DFT results

r2SCAN meta-GGA gives an O atom (neighbours Ga at 1.85 Å (which has 3 O), In at 2.10 Å (5 O), In at 2.22 Å (6 O); 2.73 Å from the defect) at an O vacancy holding one H (charge +1; as H on metal; the missing O was bonded to 1 In, 1 Ga and 1 Zn; nearest metals Ga at 1.7 Å, Zn at 1.9 Å, In at 2.9 Å, Zn at 3.5 Å and Ga at 3.5 Å) in amorphous In-Ga-Zn oxide (In:Ga:Zn = 1:2:1) (remark: such values missed their lab check; a learned potential made the glass; includes a lasting rearrangement of the glass) a ¹⁷O quadrupole coupling C_Q (eQV_zz/h) of 3.92 MHz and a η (EFG) of 0.57.